Simulation summary

Formula, Symmetry, System, Theory, Result, lab value
MoGe2, Pnma, (102) surface, RPBE, specific surface energy 1.30 J/m2, -
trigonal SrBi2O6, P-31m, -, G₀W₀@r2SCAN, quasi-particle gap from single-shot GW 3.12 eV, optical gap = 1.93 eV (diffuse reflectance)